monoclinic strontium peroxide (space group No. 15) by r2SCAN → theoretical smallest direct gap 3.97 eV
triclinic bismuth tin oxide Bi₂Sn₅O₁₃ (space group No. 2) by HSE06 → theoretical smallest direct gap 4.08 eV, theoretical band gap with SOC 3.49 eV